Compound	Case	Theory	Remark	Solute binding energy relative to a substitutional site in bulk CoSi, negative if bound [eV]
Sb substituting for Si at the B20 CoSi(001)/O-terminated α-quartz SiO₂(0001) coincidence interface	solute replacing Si, d = 1.2 Å from the interface plane, solute density 1/1.54 nm⁻², coincidence cell 8:7, twist 0°, ε(SiO₂) = 2.9%, 1.8%	r2SCAN meta-GGA	not checked against measurements; an idealized interface, with no sites tried inside the SiO2; the partner has distorted; the host has moments that may be an artifact; the interface was relaxed in a higher electronic state	-2.38